DFT results

| crystal | space group | case | theory | change of the net moment by a vacancy [μB] |
|---|---|---|---|---|
| W₅Re₂C₇ | Amm2 | neutral carbon vacancy | r²SCAN | 0.00 |